DFT results

K2Ru(NO)(NO2)2Cl3 (P2_1/m)
functional: r²SCANh
formation enthalpy: -0.95 eV/atom

Li5Cu9S9 (R3m)
functional: DFT-PBEsol
magnetization M: 0.00 Bohr magnetons per atom

Ba2Co2As2Cl (I4/mmm), double counting: following, kelvin: 600
functional: PBEsol+DMFT at 600 K, paramagnetic
DMFT bandgap Eg in the PM phase: 0.0 eV
DMFT mass enhancement: 1.5
Sommerfeld coefficient γ per formula unit from DMFT: 29.9 mJ/(mol K²)
largest dynamically screened local magnetic moment along a single axis in the paramagnetic phase (DMFT): 0.4 μB
maximum DMFT instantaneous local moment √⟨m_z²⟩: 1.42 μB

AgFePdF6 (Pmma)
functional: r²SCAN linear response, mean field
mean-field Néel temperature T_N from linear-response theory: 893 K